crystal, case, method, remark, result
bare Ru(0001) surface, "bis(ethylcyclopentadienyl)ruthenium adsorbed on a full inhibitor layer of butylamine (bound by BuNH2 → C4H10N* + ½ H2; 2.5 per nm²), less one molecule per cell,, 1.57 nm² cell, gas at 10 Pa", transition-state theory on r2SCAN+rVV10, not checked against measurements; with estimated vibrations, "log10(θ) at adsorption-desorption equilibrium for the intact molecule, 250 °C, reactions ignored 0.0"
"fluorinated α-Al2O3(0001), with 15.3 bridging F per nm²", "etch step *AlF3 + *O + HF(g) + H2O(g) → *AlF3-F + *O-H + H2O(g) (HF splitting its H-F bond over AlF3 and O, with H2O as the proton's relay), 1.37 nm² cell", HSE06-D3(BJ)//r2SCAN+rVV10, not checked against measurements; a surface atom is also pulled from its site, energy of reaction for infinitely separated reactants and products 0.44 eV; relative energy of the adsorbed product state (separated reactants = 0) -0.41 eV; energy required to desorb the volatile reaction product 0.85 eV
F-terminated amorphous HfO₂ (6.7 F nm⁻²), "RuO4 adsorbed, 1.19 nm² cell", transition-state theory on rev-vdW-DF2//r2SCAN+rVV10, not checked against measurements; one patch of a glass that a learned potential made; the slab has a lower form, Arrhenius activation energy of molecular desorption at 250 °C 0.65 eV; log10(k_des/s⁻¹) for molecular desorption at 150 °C 8.1; log10(k_des/s⁻¹) for molecular desorption at 250 °C 9.6; log10(k_des/s⁻¹) for molecular desorption at 350 °C 10.6; log10(k_des/s⁻¹) for molecular desorption at 450 °C 11.3
non-crystalline InGaZnO₄, "In atom (bonded to 6 O; 3.41 Å from the defect) at interstitial H (charge -1; as a hydroxyl; nearest metals Zn at 2.6 Å, Zn at 2.7 Å, In at 2.7 Å, Ga at 3.1 Å and Ga at 3.3 Å)", HSE06 on r2SCAN geometries, "such values missed their lab check, which had only other elements; a learned potential made the glass; metals trap two of the electrons, and in HSE06 such forms are almost never as stable as charge +1; includes a lasting rearrangement of the glass", ¹¹⁵In nuclear quadrupole coupling constant (C_Q) -146 MHz
amorphous SiO2 with 2.1 OSiMe3 and 2.1 OH per nm², "band of the antisymmetric Si-O stretch of OH bonded to Si (mixed with the motion of the slab's own bonds; one mode per cell), 1.5 nm² cell", PBEsol, "not checked against measurements; one small patch, and a learned potential made the glass; rough, from few k-points", "absolute IR intensity A per cell (E ∥ surface, both directions summed) 14 km/mol"
"hydroxylated monoclinic ZrO2(-111), with 4.5 bridging OH per nm²", "reaction O-H* + Hf(NEtMe)4 → O-Hf(NEtMe)3* + HNEtMe (first ligand exchange), 1.33 nm² cell", rev-vdW-DF2//r2SCAN+rVV10, r2SCAN+rVV10 missed its lab check on barriers; crowded by its periodic images, activation energy with respect to the adsorbed reactant 0.22 eV; transition-state energy relative to the separated reactants -1.50 eV; reverse barrier height with respect to the products in their adsorbed state 0.90 eV
Tl substituting for Au at the Σ7 (321)[-111] symmetric tilt grain boundary in fcc Au, "one Tl atom per 0.32 nm² of boundary, pulled along its normal at 0 K with the lateral lattice held, 44-site bicrystal 5.1 Å across at its narrowest with boundaries 12 Å apart", PBEsol, "not checked against measurements; a rearranged structure's, as it gave way in part first, so it may depend much on the loading steps; usually a few % past an instability", theoretical strength σth (maximum normal stress in tension) 8.2 GPa
"Pca2₁ HfO₂ with 12.5% Gd on cation sites, compensated by vacancies on 3.12% of O sites", "(111) film at +2% biaxial strain, one quasi-random Hf28Gd4O62 cell", r2SCAN+rVV10, -, Born effective charge Z* of Gd (average) 3.99 e; Born effective charge Z* of Hf (average) 5.14 e; Born effective charge Z* of O (average) -2.58 e
"RuCp2 adsorbed on amorphous Si2N2O with 1.7 NH2, 3.4 OH and 3.4 NH per nm²", "coverage 0.85 per nm², intact", RPBE-D3//r2SCAN+rVV10, "not checked against measurements; one small patch, and a learned potential made the glass; the surface is metastable, as it has a lower form", adsorption energy (negative if bound) -0.77 eV
gas-phase dissociative ionization e⁻ + Hf(EtCp)(NMe2)3 → Hf(NMe2)3 + EtCp⁺ + 2 e⁻, -, ωB97M-V//ωB97X-D3(BJ), not checked against measurements; a ground state's spin is unsure, thermodynamic energy threshold E_thr at 0 K 12.38 eV
Hf₀.₅Zr₀.₅O₂ in the tetragonal P42/nmc phase with 3.12% yttrium and 3.12% tantalum substitution on the cation sublattice, "stress-free, one quasi-random Hf15Zr15YTaO64 cell", PBEsol, not checked against measurements, shortest edge length of the pseudo-cubic unit cell 5.060 Å; intermediate axis length of the pseudocubic unit cell 5.064 Å; longest cell edge in the pseudocubic setting 5.180 Å
near-interface O vacancy in GeO₂/Ge(001), "4.9 Å into the amorphous GeO2 from interface 2, at a site bonded to 2 Ge", r2SCAN, one site in one model; the same calculation in HSE06 missed its lab check, "spacing of the (q/q−1) and (q+1/q) charge transition levels, U_eff = ε(q/q−1) − ε(q+1/q), at q = -1 -0.80 eV"